Simulation summary

[r2SCAN] Sc4Ni2InGe4 in C2/m: unscreened Drude plasma frequency ħω_p = 2.03 eV, minimum unscreened plasma energy over polarizations = 1.35 eV, lowest plasmon excitation energy = 15.91 eV, αs (opaque sample) = 48 %, visible transmittance T_vis at a film thickness of 10 nm = 25 %, hyperbolic spectral bandwidth Δ(ħω) = 0.00 eV
[r2SCAN+rVV10] Ca5GaBi6 in C2/m: unscreened Drude plasma frequency ħω_p = 4.95 eV, minimum unscreened plasma energy over polarizations = 1.93 eV, lowest plasmon excitation energy = 11.73 eV, plasmonic quality factor −ε1/ε2 at 633 nm = 0.25, αs (opaque sample) = 35 %, visible transmittance T_vis at a film thickness of 10 nm = 35 %
[r2SCAN] TaFeCoNi in Pmmm: unscreened Drude plasma frequency ħω_p = 3.83 eV, minimum unscreened plasma energy over polarizations = 3.71 eV, lowest plasmon excitation energy = 16.91 eV, αs (opaque sample) = 41 %, visible transmittance T_vis at a film thickness of 10 nm = 10 %, hyperbolic spectral bandwidth Δ(ħω) = 0.00 eV
[r2SCAN] Sc3Pd2Ag3 in P-62m: unscreened Drude plasma frequency ħω_p = 3.72 eV, minimum unscreened plasma energy over polarizations = 3.50 eV, lowest plasmon excitation energy = 10.53 eV, plasmonic quality factor −ε1/ε2 at 633 nm = 0.39, αs (opaque sample) = 40 %, visible transmittance T_vis at a film thickness of 10 nm = 36 %
[r2SCAN] SrIrSi in Cmce: unscreened Drude plasma frequency ħω_p = 3.16 eV, minimum unscreened plasma energy over polarizations = 0.82 eV, lowest plasmon excitation energy = 13.75 eV, plasmonic quality factor −ε1/ε2 at 633 nm = 0.21, αs (opaque sample) = 53 %, visible transmittance T_vis at a film thickness of 10 nm = 50 %
[r2SCAN] La4Pd5Au2 in P2/m: unscreened Drude plasma frequency ħω_p = 2.83 eV, minimum unscreened plasma energy over polarizations = 2.41 eV, lowest plasmon excitation energy = 11.04 eV, αs (opaque sample) = 49 %, visible transmittance T_vis at a film thickness of 10 nm = 36 %, hyperbolic spectral bandwidth Δ(ħω) = 0.00 eV
[r2SCAN] La8PdSn2 in C2/m: unscreened Drude plasma frequency ħω_p = 2.10 eV, minimum unscreened plasma energy over polarizations = 1.75 eV, lowest plasmon excitation energy = 11.30 eV, plasmonic quality factor −ε1/ε2 at 633 nm = 0.20, αs (opaque sample) = 40 %, visible transmittance T_vis at a film thickness of 10 nm = 25 %
[r2SCAN] MgAg2Cd in Fm-3m: unscreened Drude plasma frequency ħω_p = 8.76 eV, lowest plasmon excitation energy = 7.62 eV, plasmonic quality factor −ε1/ε2 at 633 nm = 1.7, αs (opaque sample) = 19 %, visible transmittance T_vis at a film thickness of 10 nm = 37 %, mean ε2 over 800–2500 nm (interband only, no Drude term) = 5.3
[r2SCAN] Ca2Au5Sn in I4mm: unscreened Drude plasma frequency ħω_p = 5.21 eV, minimum unscreened plasma energy over polarizations = 4.09 eV, lowest plasmon excitation energy = 10.56 eV, plasmonic quality factor −ε1/ε2 at 633 nm = 0.83, αs (opaque sample) = 28 %, visible transmittance T_vis at a film thickness of 10 nm = 29 %
[r2SCAN] CaNi2Al10 in Cmcm: unscreened Drude plasma frequency ħω_p = 3.82 eV, minimum unscreened plasma energy over polarizations = 2.85 eV, lowest plasmon excitation energy = 15.88 eV, plasmonic quality factor −ε1/ε2 at 633 nm = 0.44, αs (opaque sample) = 29 %, visible transmittance T_vis at a film thickness of 10 nm = 13 %
[r2SCAN] HfPd3Au2 in Cmmm: unscreened Drude plasma frequency ħω_p = 4.41 eV, minimum unscreened plasma energy over polarizations = 3.23 eV, lowest plasmon excitation energy = 21.02 eV, αs (opaque sample) = 45 %, visible transmittance T_vis at a film thickness of 10 nm = 20 %, hyperbolic spectral bandwidth Δ(ħω) = 0.00 eV
[r2SCAN+rVV10] CaTiSe3 in P63/mmc: unscreened Drude plasma frequency ħω_p = 1.81 eV, minimum unscreened plasma energy over polarizations = 1.61 eV, lowest plasmon excitation energy = 9.80 eV, αs (opaque sample) = 64 %, visible transmittance T_vis at a film thickness of 10 nm = 52 %, hyperbolic spectral bandwidth Δ(ħω) = 0.00 eV
[r2SCAN] CaMg6In4 in P-6m2: unscreened Drude plasma frequency ħω_p = 4.31 eV, minimum unscreened plasma energy over polarizations = 4.16 eV, lowest plasmon excitation energy = 11.16 eV, plasmonic quality factor −ε1/ε2 at 633 nm = 0.31, αs (opaque sample) = 29 %, visible transmittance T_vis at a film thickness of 10 nm = 13 %
[r2SCAN] CeRhSb in Pnma: unscreened Drude plasma frequency ħω_p = 1.89 eV, minimum unscreened plasma energy over polarizations = 1.79 eV, lowest plasmon excitation energy = 15.36 eV, αs (opaque sample) = 53 %, visible transmittance T_vis at a film thickness of 10 nm = 29 %, hyperbolic spectral bandwidth Δ(ħω) = 0.00 eV
[r2SCAN] YSc5As6 in C2/m: unscreened Drude plasma frequency ħω_p = 2.45 eV, lowest plasmon excitation energy = 17.05 eV, αs (opaque sample) = 58 %, visible transmittance T_vis at a film thickness of 10 nm = 32 %, hyperbolic spectral bandwidth Δ(ħω) = 0.00 eV, mean ε2 over 800–2500 nm (interband only, no Drude term) = 7.5
[r2SCAN] La6Sn3O2 in I4/mmm: unscreened Drude plasma frequency ħω_p = 2.21 eV, minimum unscreened plasma energy over polarizations = 1.01 eV, lowest plasmon excitation energy = 12.60 eV, αs (opaque sample) = 56 %, visible transmittance T_vis at a film thickness of 10 nm = 37 %, hyperbolic spectral bandwidth Δ(ħω) = 0.00 eV
[r2SCAN] MgAg2 in I4/mmm: unscreened Drude plasma frequency ħω_p = 8.59 eV, minimum unscreened plasma energy over polarizations = 8.38 eV, lowest plasmon excitation energy = 7.31 eV, plasmonic quality factor −ε1/ε2 at 633 nm = 4.4, αs (opaque sample) = 13 %, visible transmittance T_vis at a film thickness of 10 nm = 52 %
[r2SCAN] ZrPdCuSi2 in I-4m2: unscreened Drude plasma frequency ħω_p = 4.27 eV, lowest plasmon excitation energy = 17.81 eV, αs (opaque sample) = 45 %, visible transmittance T_vis at a film thickness of 10 nm = 23 %, hyperbolic spectral bandwidth Δ(ħω) = 0.00 eV, mean ε2 over 800–2500 nm (interband only, no Drude term) = 29
[r2SCAN] NbNi15Ge4 in P4/mmm: unscreened Drude plasma frequency ħω_p = 1.91 eV, minimum unscreened plasma energy over polarizations = 1.25 eV, lowest plasmon excitation energy = 18.07 eV, plasmonic quality factor −ε1/ε2 at 633 nm = 0.41, αs (opaque sample) = 35 %, visible transmittance T_vis at a film thickness of 10 nm = 18 %
[r2SCAN+rVV10] AuSn2Te in R-3m: unscreened Drude plasma frequency ħω_p = 7.67 eV, minimum unscreened plasma energy over polarizations = 7.44 eV, lowest plasmon excitation energy = 14.24 eV, plasmonic quality factor −ε1/ε2 at 633 nm = 0.94, αs (opaque sample) = 21 %, visible transmittance T_vis at a film thickness of 10 nm = 15 %
[r2SCAN] Ti3FeCo2 in P4/mmm: unscreened Drude plasma frequency ħω_p = 4.47 eV, minimum unscreened plasma energy over polarizations = 4.22 eV, lowest plasmon excitation energy = 15.85 eV, αs (opaque sample) = 47 %, visible transmittance T_vis at a film thickness of 10 nm = 19 %, hyperbolic spectral bandwidth Δ(ħω) = 0.00 eV
[r2SCAN] CuAu2Zn6 in C2/m: unscreened Drude plasma frequency ħω_p = 7.93 eV, minimum unscreened plasma energy over polarizations = 7.30 eV, lowest plasmon excitation energy = 11.51 eV, plasmonic quality factor −ε1/ε2 at 633 nm = 1.1, αs (opaque sample) = 20 %, visible transmittance T_vis at a film thickness of 10 nm = 20 %
[r2SCAN] Pd4Cu3Ag2 in C2/m: unscreened Drude plasma frequency ħω_p = 5.66 eV, minimum unscreened plasma energy over polarizations = 5.36 eV, plasmonic quality factor −ε1/ε2 at 633 nm = 0.49, αs (opaque sample) = 35 %, visible transmittance T_vis at a film thickness of 10 nm = 29 %, hyperbolic spectral bandwidth Δ(ħω) = 0.00 eV
[r2SCAN] ScTi2NiIr2Al3 in Amm2: unscreened Drude plasma frequency ħω_p = 2.33 eV, minimum unscreened plasma energy over polarizations = 1.71 eV, lowest plasmon excitation energy = 16.24 eV, αs (opaque sample) = 43 %, visible transmittance T_vis at a film thickness of 10 nm = 20 %, hyperbolic spectral bandwidth Δ(ħω) = 0.00 eV
[r2SCAN] CeNiAl in P-62m: unscreened Drude plasma frequency ħω_p = 2.05 eV, minimum unscreened plasma energy over polarizations = 1.50 eV, lowest plasmon excitation energy = 14.35 eV, αs (opaque sample) = 42 %, visible transmittance T_vis at a film thickness of 10 nm = 21 %, hyperbolic spectral bandwidth Δ(ħω) = 0.00 eV
[r2SCAN+rVV10] CsRhIrSb2 in I-4m2: unscreened Drude plasma frequency ħω_p = 3.10 eV, minimum unscreened plasma energy over polarizations = 1.70 eV, lowest plasmon excitation energy = 14.48 eV, αs (opaque sample) = 60 %, visible transmittance T_vis at a film thickness of 10 nm = 30 %, hyperbolic spectral bandwidth Δ(ħω) = 0.00 eV
[r2SCAN] ZrTiCSb in P-6m2: unscreened Drude plasma frequency ħω_p = 4.61 eV, minimum unscreened plasma energy over polarizations = 3.30 eV, lowest plasmon excitation energy = 18.72 eV, plasmonic quality factor −ε1/ε2 at 633 nm = 0.13, αs (opaque sample) = 43 %, visible transmittance T_vis at a film thickness of 10 nm = 29 %
[r2SCAN] Ti4CAs2P in P-3m1: unscreened Drude plasma frequency ħω_p = 3.17 eV, minimum unscreened plasma energy over polarizations = 2.51 eV, lowest plasmon excitation energy = 20.03 eV, αs (opaque sample) = 47 %, visible transmittance T_vis at a film thickness of 10 nm = 26 %, hyperbolic spectral bandwidth Δ(ħω) = 0.00 eV
[r2SCAN] Y2Pt3GeSi4 in P-4m2: unscreened Drude plasma frequency ħω_p = 4.24 eV, minimum unscreened plasma energy over polarizations = 2.72 eV, lowest plasmon excitation energy = 17.77 eV, αs (opaque sample) = 43 %, visible transmittance T_vis at a film thickness of 10 nm = 23 %, hyperbolic spectral bandwidth Δ(ħω) = 0.00 eV
[r2SCAN] ThRhH6 in R-3m: unscreened Drude plasma frequency ħω_p = 3.56 eV, minimum unscreened plasma energy over polarizations = 3.31 eV, lowest plasmon excitation energy = 15.30 eV, threshold photon energy ħω_ib for interband absorption = 0.32 eV, αs (opaque sample) = 66 %, visible transmittance T_vis at a film thickness of 10 nm = 73 %
[r2SCAN] La2Au3Ga4Ge in P-4m2: unscreened Drude plasma frequency ħω_p = 4.42 eV, minimum unscreened plasma energy over polarizations = 2.97 eV, lowest plasmon excitation energy = 12.94 eV, plasmonic quality factor −ε1/ε2 at 633 nm = 0.13, αs (opaque sample) = 39 %, visible transmittance T_vis at a film thickness of 10 nm = 23 %
[r2SCAN] Ir4Au2B3 in Amm2: unscreened Drude plasma frequency ħω_p = 5.30 eV, minimum unscreened plasma energy over polarizations = 2.73 eV, lowest plasmon excitation energy = 23.72 eV, αs (opaque sample) = 41 %, visible transmittance T_vis at a film thickness of 10 nm = 24 %, hyperbolic spectral bandwidth Δ(ħω) = 0.00 eV